1. trigonal Fe5Pd intermetallic (space group P-3m1, trigonal): EAM (force field) lowest optical-branch frequency at the BZ center (negative for an imaginary mode) 50.20 cm⁻¹
2. CdZn3Te4 (space group P3m1), +1.2% biaxial strain in the (0001) plane: GGA-PBEsol lowest optical-branch frequency at the BZ center (negative for an imaginary mode) 27.84 cm⁻¹
3. monoclinic LiCa4GaAs4 (lithium calcium gallium arsenide) (space group Cm, monoclinic), +1.6% uniaxial strain along [001]: PET-OMat-S (machine-learned potential) lowest optical-branch frequency at the BZ center (negative for an imaginary mode) 77.51 cm⁻¹
4. cubic SrTiO3 (space group Pm-3m), +2% uniaxial strain along [001]: PET-OMat-S (machine-learned potential) lowest optical-branch frequency at the BZ center (negative for an imaginary mode) -215.0 cm⁻¹
5. Ni4AlSi (space group P-6m2): SevenNet-l3i5 (machine-learned potential) lowest optical-branch frequency at the BZ center (negative for an imaginary mode) 53.54 cm⁻¹
6. TiO2 (space group P6222), +2% biaxial strain in the (10-10) plane, other dimensions held: GGA-PBE lowest optical-branch frequency at the BZ center (negative for an imaginary mode) 81.85 cm⁻¹, one-third of the trace of the high-frequency dielectric tensor 3.685, directionally averaged long-wavelength refractive index 1.920 [experiment: unstrained TiO2 (anatase, I41/amd): refractive index 2.55 (powder); unstrained TiO2 (rutile, P42/mnm): electronic permittivity 7.33 (low temperature)]
7. TiSnS2Se2, 2D sheet: GGA-PBEsol lowest optical-branch frequency at the BZ center (negative for an imaginary mode) 25.75 cm⁻¹
8. D03 Mn3Si: GGA-PBEsol (remark: doubtful) lowest optical-branch frequency at the BZ center (negative for an imaginary mode) 226.9 cm⁻¹
9. orthorhombic ZrO2 (zirconium oxide) (space group Pca2_1, orthorhombic), -1% biaxial strain in the (100) plane: GGA-PBEsol lowest optical-branch frequency at the BZ center (negative for an imaginary mode) 129.7 cm⁻¹, one-third of the trace of the high-frequency dielectric tensor 5.531, directionally averaged long-wavelength refractive index 2.352 [experiment: unstrained ZrO2 (phase not stated): electronic permittivity 4.8 (refractive index squared), refractive index 2.2 (mean index)]
10. hexagonal HfSiC2 (space group P6_3mc, hexagonal): GGA-PBEsol lowest optical-branch frequency at the BZ center (negative for an imaginary mode) 45.51 cm⁻¹
11. rhombohedral In4Ga3P7 (indium gallium phosphide) (space group R3m, rhombohedral): PET-OMat-S (machine-learned potential) lowest optical-branch frequency at the BZ center (negative for an imaginary mode) 32.97 cm⁻¹
12. rhombohedral In3B4As3Sb4 (space group R3m, rhombohedral): PET-OMAD-S (machine-learned potential) lowest optical-branch frequency at the BZ center (negative for an imaginary mode) 17.00 cm⁻¹
13. monoclinic Al6P2As3Sb (space group Cm, monoclinic), +0.8% uniaxial strain along [001]: GFN1-xTB (tight binding) lowest optical-branch frequency at the BZ center (negative for an imaginary mode) 47.93 cm⁻¹
14. WFeCo3Cu3 (space group P-4m2): MACE-MPA-0 (machine-learned potential) lowest optical-branch frequency at the BZ center (negative for an imaginary mode) 99.20 cm⁻¹
15. TaVS5 (space group Pm): PET-MAD-S 1.6 (machine-learned potential) lowest optical-branch frequency at the BZ center (negative for an imaginary mode) 31.73 cm⁻¹
16. rhombohedral NaCu3OS (space group R3m, rhombohedral): PBE+U+D3 lowest optical-branch frequency at the BZ center (negative for an imaginary mode) 74.40 cm⁻¹
17. tetragonal NiAgCo2 intermetallic (space group P4mm, tetragonal): EAM (force field) lowest optical-branch frequency at the BZ center (negative for an imaginary mode) 97.81 cm⁻¹
18. IrMnCoSi (space group F-43m): MACE-MPA-0 (machine-learned potential) lowest optical-branch frequency at the BZ center (negative for an imaginary mode) 170.3 cm⁻¹
19. anatase HfO2: GGA-PBE lowest optical-branch frequency at the BZ center (negative for an imaginary mode) 114.0 cm⁻¹
20. BN (space group Fmm2), +2% uniaxial strain along [010]: vdW-DF-cx lowest optical-branch frequency at the BZ center (negative for an imaginary mode) 703.4 cm⁻¹
21. CoGaAl (space group F-43m): SevenNet-l3i5 (machine-learned potential) lowest optical-branch frequency at the BZ center (negative for an imaginary mode) 189.7 cm⁻¹
22. Al4PAs3 (space group Pmm2): GGA-PBE lowest optical-branch frequency at the BZ center (negative for an imaginary mode) 87.22 cm⁻¹, one-third of the trace of the high-frequency dielectric tensor 9.200, directionally averaged long-wavelength refractive index 3.033
23. hexagonal-diamond Ge: GGA-PBE lowest optical-branch frequency at the BZ center (negative for an imaginary mode) 50.62 cm⁻¹
24. Cs2AgInCl6 double perovskite (space group Fm-3m, cubic): PET-OMAD-S (machine-learned potential) lowest optical-branch frequency at the BZ center (negative for an imaginary mode) 37.65 cm⁻¹